Task: estimate the HSE06 ΔSCF on r2SCAN+rVV10 geometries result for a surface O atom (bonded to Ga, and to Zr of the adsorbate; 0.5 Å below the adsorbate-free surface's top heavy atom) beside the adsorbed product of the step O-Zr(NMe2)3* + H2O → O-Zr(NMe2)2(OH)* + HNMe2 (earlier: Zr(NMe2)4 binds at O-H and loses NMe2 as HNMe2) on amorphous InGaZnO4 with 6.9 OH per nm² (coverage 0.86 per nm²) (remark: its lab check passed, but had no case like this; one small patch, and a learned potential made the glass; the surface is metastable, as it has a lower form; the product may have lower forms).
Answer: binding energy Eb of the oxygen 1s level with respect to the vacuum level of the surface without adsorbates (calibrated to one measured line) 535.04 eV and XPS chemical shift of O 1s from the substrate component 0.50 eV

Q: What does PBEsol ΔSCF on r2SCAN+rVV10 geometries give for a surface O atom (bonded to H and Hf, and to Ga of the adsorbate; accepting an H bond from O; 0.3 Å below the adsorbate-free surface's top heavy atom) beside the adsorbed product of the step O-H* + GaMe3 → O-GaMe2* + CH4 on hydroxylated (1̄11) surface of monoclinic HfO₂ (2.3 terminal OH/nm², 2.3 bridging OH/nm², 2.3 H₂O/nm²) (adsorbed at a surface density of 0.76 × 10¹⁴ per cm²) (remark: its lab check passed, but had no case like this; the product may have lower forms)?
A: The binding energy Eb of the oxygen 1s level with respect to the vacuum level of the surface without adsorbates (calibrated to one measured line) is 536.62 eV and the XPS chemical shift of O 1s from the substrate component is 1.74 eV.

Task: estimate the PBEsol ΔSCF on r2SCAN+rVV10 geometries result for an O atom (in C9H24N3O3Zr; bonded to H and O) of the adsorbed product of the step O-Zr(NEtMe)3* + O3 → O-Zr(NEtMe)2(NMeCHMe-OOOH)* (earlier: Zr(NEtMe)4 binds at O-H and loses NEtMe as HNEtMe) on hydroxylated α-cristobalite SiO₂(101) (single silanols, 4.9 OH/nm²) (adsorbed at a surface density of 0.61 × 10¹⁴ per cm²) (remark: its lab check passed, but had no case like this; the product may have lower forms; less sure, as electrons probably drifted into a level that the hole pulls down).
Answer: binding energy Eb of the oxygen 1s level with respect to the vacuum level of the surface without adsorbates (calibrated to one measured line) 539.44 eV and XPS chemical shift of O 1s from the substrate component 1.50 eV

Task: estimate the r2SCAN ΔSCF on r2SCAN+rVV10 geometries result for an O atom (in O2; bonded to O, and to Si of the surface; accepting an H bond from N) of reacted O3 (split into H2NO (with NH2 from the slab, with no bond to the surface) and O2 (on Si)) on β-Si₃N₄ (101̄0) facet functionalized with NH₂ at 4.5/nm² and NH at 4.5/nm² (adsorbed at a surface density of 0.76 × 10¹⁴ per cm²) (remark: its lab check passed, but had no case like this; other products may be lower; less sure, as electrons probably drifted into a level that the hole pulls down).
Answer: binding energy Eb of the oxygen 1s level with respect to the vacuum level of the surface without adsorbates (calibrated to one measured line) 536.86 eV

Task: estimate the r2SCAN ΔSCF on r2SCAN+rVV10 geometries result for a surface O atom (bonded to 3 Zn, and to C of the adsorbate; 0.3 Å below the adsorbate-free surface's top heavy atom) beside intact adsorbed HCOOH on clean wz-ZnO(101̄0) surface (adsorbed at a surface density of 0.75 × 10¹⁴ per cm²) (remark: at best metastable, as a reacted form is lower).
Answer: binding energy Eb of the oxygen 1s level with respect to the vacuum level of the surface without adsorbates (calibrated to one measured line) 536.72 eV, XPS chemical shift of O 1s from the substrate component 1.26 eV, initial-state contribution to the substrate-referenced oxygen 1s binding-energy shift 0.67 eV and core-hole screening contribution to the O 1s BE shift relative to the substrate signal 0.59 eV

Task: estimate the r2SCAN ΔSCF on r2SCAN+rVV10 geometries result for an O atom (in a molecule with no bond to the surface; bonded to C; one of 3 alike) of intact adsorbed tricarbonyl(1,3-cyclohexadiene)ruthenium on hydroxylated α-Al₂O₃(0001) slab carrying 15.3 bridging OH groups per square nanometer of surface (adsorbed at a surface density of 0.73 × 10¹⁴ per cm²) (remark: its lab check passed, but had no case like this).
Answer: binding energy Eb of the oxygen 1s level with respect to the vacuum level of the surface without adsorbates (calibrated to one measured line) 538.29 eV, XPS chemical shift of O 1s from the substrate component 4.05 eV, initial-state contribution to the substrate-referenced oxygen 1s binding-energy shift 4.07 eV and core-hole screening contribution to the O 1s BE shift relative to the substrate signal -0.02 eV

Task: estimate the r2SCAN ΔSCF on r2SCAN+rVV10 geometries result for a surface O atom (bonded to 3 Ti, and to Zr of the adsorbate; 0.8 Å below the adsorbate-free surface's top heavy atom) beside intact adsorbed ZrCl4 on clean (101) face of TiO₂ in the anatase structure (adsorbed at a surface density of 0.86 × 10¹⁴ per cm²) (remark: its lab check passed, but had no case like this).
Answer: binding energy Eb of the oxygen 1s level with respect to the vacuum level of the surface without adsorbates (calibrated to one measured line) 535.70 eV, XPS chemical shift of O 1s from the substrate component 0.12 eV, initial-state contribution to the substrate-referenced oxygen 1s binding-energy shift 0.03 eV and core-hole screening contribution to the O 1s BE shift relative to the substrate signal 0.09 eV

Q: What does RPBE ΔSCF on r2SCAN+rVV10 geometries give for an O atom (bonded to C and Hf, and to Ru of the surface; one of 3 alike) of intact adsorbed Hf(OEt)4 on bare (0001)-oriented ruthenium surface (adsorbed at a surface density of 0.63 × 10¹⁴ per cm²) (remark: its lab check passed, but had no case like this)?
A: The O 1s binding energy (referenced to the Fermi level, calibrated to one measured line) is 530.98 eV.

Q: What does PBEsol ΔSCF on r2SCAN+rVV10 geometries give for an O atom (bonded to H and C, and to La of the surface; donating an H bond to O) of intact adsorbed hexafluoroacetylacetone (enol) on (0001)-oriented hexagonal La₂O₃ with a hydroxylated surface carrying 10.0 OH sites per nm² (adsorbed at a surface density of 0.83 × 10¹⁴ per cm²) (remark: its lab check passed, but had no case like this; one of several forms of this termination; the surface is metastable, as it has a lower form; a bond of the surface opens; a little less sure, as it converged slowly)?
A: The binding energy Eb of the oxygen 1s level with respect to the vacuum level of the surface without adsorbates (calibrated to one measured line) is 536.19 eV.

Q: What does HSE06 ΔSCF on r2SCAN+rVV10 geometries give for an O atom (bonded to H and C; donating an H bond to O) of intact adsorbed HCOOH on hydroxylated β-Ga2O3(010), with 5.8 terminal OH and 5.8 bridging OH per nm² (coverage 0.73 per nm²) (remark: its lab check passed, but had no case like this; partly dissociated, with a bond stretched by over 18%; at best metastable, as a reacted form is lower)?
A: The binding energy Eb of the oxygen 1s level with respect to the vacuum level of the surface without adsorbates (calibrated to one measured line) is 538.28 eV and the XPS chemical shift of O 1s from the substrate component is 2.53 eV.

Q: What does r2SCAN ΔSCF on r2SCAN+rVV10 geometries give for a surface O atom (bonded to 3 Zr, and to Si of the adsorbate; 0.8 Å below the adsorbate-free surface's top heavy atom) beside intact adsorbed SiH3(NiPr2) on hydroxylated monoclinic ZrO₂(1̄11) surface (4.5 bridging OH/nm²) (adsorbed at a surface density of 0.75 × 10¹⁴ per cm²) (remark: its lab check passed, but had no case like this; a bond of the surface opens)?
A: The binding energy Eb of the oxygen 1s level with respect to the vacuum level of the surface without adsorbates (calibrated to one measured line) is 534.95 eV, the XPS chemical shift of O 1s from the substrate component is 0.29 eV, the initial-state contribution to the substrate-referenced oxygen 1s binding-energy shift is 0.08 eV and the core-hole screening contribution to the O 1s BE shift relative to the substrate signal is 0.21 eV.